Calculated properties

PtUSb (P6$_{3}$/mmc) by PBEsol -> spin polarization near the Fermi level 32.43 %, Voigt–Reuss–Hill shear modulus 33.78 GPa, aggregate Young's modulus Y (VRH) 94.12 GPa, elastic modulus C$_{11}$ 188.0 GPa, elastic modulus C$_{12}$ 166.0 GPa, elastic modulus C$_{13}$ 91.21 GPa